the reaction CCHCCHCO* → CHCCHC* + CO* on Ni(111)
functional: optB88-vdW//rev-vdW-DF2
remark: the same calculation in rev-vdW-DF2 missed its lab check
barrier height from the adsorbed reactant to the transition state: 0.78 eV

loss of one H atom from adsorbed HN(CH3)2 to the Al/Rh-terminated RhAl(110) surface, leaving N(CH3)2* and H*
functional: rev-vdW-DF2
remark: this method missed its lab check
barrier height from the adsorbed reactant to the transition state: 0.99 eV
apparent activation barrier, referenced to the gas-phase reactant: -0.12 eV

reaction Ti(CH3)2Cp2* → Ti(CH2)(CH3)Cp2* + H* on Si-terminated C54-TiSi2(111)
functional: optB88-vdW//rev-vdW-DF2
remark: the same calculation in rev-vdW-DF2 missed its lab check
barrier height from the adsorbed reactant to the transition state: 0.63 eV
apparent activation barrier, referenced to the gas-phase reactant: -0.18 eV

N atom transfer from adsorbed CH2N to the Al-terminated Al3Ta(110) surface, leaving CH2*
functional: optB88-vdW//rev-vdW-DF2
remark: the same calculation in rev-vdW-DF2 missed its lab check
barrier height from the adsorbed reactant to the transition state: 1.21 eV

reaction SiCl2CH3* → SiClCH3* + Cl* on Si-terminated ZrSi2(021) (axes c < a < b)
functional: rev-vdW-DF2
remark: this method missed its lab check; the barrier may be too low, as DFT didn't follow the whole path
barrier height from the adsorbed reactant to the transition state: 0.40 eV

loss of one Cl atom from adsorbed SiCl3F to the Co/Si-terminated CoSi(100) surface, leaving SiCl2F* and Cl*
functional: rev-vdW-DF2
remark: this method missed its lab check; DFT didn't follow the whole path
barrier height from the adsorbed reactant to the transition state: 0.31 eV
apparent activation barrier, referenced to the gas-phase reactant: -0.28 eV

elementary step AlHCl* + * → AlCl* + H* on Co(0001)
functional: RPBE//rev-vdW-DF2
remark: the saddle is mainly another motion than the bond's breaking
barrier height from the adsorbed reactant to the transition state: 0.02 eV

surface reaction NO(ads) → N(ads) + O(ads) on Mo(111)
functional: r²SCAN+rVV10//rev-vdW-DF2
remark: the same calculation in rev-vdW-DF2 missed its lab check
barrier height from the adsorbed reactant to the transition state: 0.16 eV

CHNC* → CH* + CN* on Ir(111)
functional: rev-vdW-DF2
remark: this method missed its lab check
barrier height from the adsorbed reactant to the transition state: 0.76 eV

CCCCC* → CCC* + C2* on Si-terminated CoSi2(111)
functional: r²SCAN+rVV10//rev-vdW-DF2
remark: the same calculation in rev-vdW-DF2 missed its lab check; the surface itself rearranges
barrier height from the adsorbed reactant to the transition state: 1.64 eV

scission of surface-bound CCCCC into surface-bound CCC and C2 on the Al/Ni termination of NiAl(110)
functional: r²SCAN+rVV10//rev-vdW-DF2
remark: the same calculation in rev-vdW-DF2 missed its lab check
barrier height from the adsorbed reactant to the transition state: 1.33 eV

elementary step CNH* → NH* + C* on the Ru/Si-terminated (110) surface of RuSi in the CsCl structure
functional: optB88-vdW//rev-vdW-DF2
remark: the same calculation in rev-vdW-DF2 missed its lab check
barrier height from the adsorbed reactant to the transition state: 1.92 eV

Al–F bond cleavage (Al(N(CH3)2)3F* → Al(N(CH3)2)3* + F*) on the Al termination of γ-TiAl(110)
functional: rev-vdW-DF2
remark: this method missed its lab check
barrier height from the adsorbed reactant to the transition state: 0.68 eV

Zn(C2H5)2F* → Zn(C2H5)F* + C2H5* on Ru(0001)
functional: RPBE//rev-vdW-DF2
remark: the top lies below the separated reactants or products
barrier height from the adsorbed reactant to the transition state: -0.04 eV

loss of one F atom from adsorbed SiF2I to the Ni/Si-terminated NiSi(111) surface, leaving SiFI* and F*
functional: optB88-vdW//rev-vdW-DF2
remark: the same calculation in rev-vdW-DF2 missed its lab check
barrier height from the adsorbed reactant to the transition state: 0.81 eV

Rh(CH2CHCH2)3(ads) → Rh(CH2CHCH2)2(CH2CHCH)(ads) + H(ads) on Rh(111) at a NH precoverage of 3.8 nm⁻², 1.57 nm² cell
functional: RPBE//rev-vdW-DF2
remark: the reactant is unbound in this method, so this means little
barrier height from the adsorbed reactant to the transition state: 1.08 eV

transfer of one H atom from adsorbed Cp to the Al-terminated RuAl(100) surface to leave adsorbed cyclo[CCHCHCHCH]
functional: RPBE//rev-vdW-DF2
barrier height from the adsorbed reactant to the transition state: 1.62 eV

I atom transfer from adsorbed SiIN(CH3)2 to the Si-terminated TaSi2(10-12) surface, leaving SiN(CH3)2*
functional: RPBE//rev-vdW-DF2
barrier height from the adsorbed reactant to the transition state: 0.27 eV

reaction W((CH3)3CN)2(N(CH3)2)2* → W((CH3)3CN)2(N(CH3)2)* + N(CH3)2* on W(110)
functional: rev-vdW-DF2
remark: this method missed its lab check
barrier height from the adsorbed reactant to the transition state: 0.19 eV
apparent activation barrier, referenced to the gas-phase reactant: -4.38 eV

the reaction CH3C(CH2)CH3* → CH3C(CH)CH3* + H* on Al/Co-terminated CoAl(110)
functional: optB88-vdW//rev-vdW-DF2
remark: the same calculation in rev-vdW-DF2 missed its lab check
barrier height from the adsorbed reactant to the transition state: 0.38 eV
apparent activation barrier, referenced to the gas-phase reactant: -0.72 eV

elementary step AlI* → Al* + I* on Al/Ir-terminated IrAl(110)
functional: optB88-vdW//rev-vdW-DF2
remark: the same calculation in rev-vdW-DF2 missed its lab check
barrier height from the adsorbed reactant to the transition state: 0.61 eV
apparent activation barrier, referenced to the gas-phase reactant: -2.72 eV

Br atom transfer from adsorbed SiHBr3 to the Si-terminated NbSi2(10-12) surface, leaving SiHBr2*
functional: RPBE//rev-vdW-DF2
remark: a lower path, on which other bonds change too, may exist; further bonds break past the saddle; the reactant is unbound in this method, so this means little
barrier height from the adsorbed reactant to the transition state: 0.40 eV

I atom transfer from adsorbed SiF2I2 to the Si-terminated NiSi2(111) surface, leaving SiF2I*
functional: rev-vdW-DF2
remark: this method missed its lab check
barrier height from the adsorbed reactant to the transition state: 0.26 eV
apparent activation barrier, referenced to the gas-phase reactant: -0.23 eV

bond scission of adsorbed CHNH2 that gives NH2* and CH* on Si-terminated WSi2(112) with the tetragonal crystal structure
functional: RPBE//rev-vdW-DF2
remark: the surface itself rearranges
barrier height from the adsorbed reactant to the transition state: 0.67 eV